Calculated properties

Zr4SiN2 (Cmcm) / DFT (r2SCAN) / modulus of rigidity: 101 GPa / Young's modulus of elasticity: 257 GPa / Poisson's ratio: 0.27 / mass per unit volume: 6.50 g/cm3 / bulk modulus (K): 184 GPa / universal elastic anisotropy (A_U): 0.32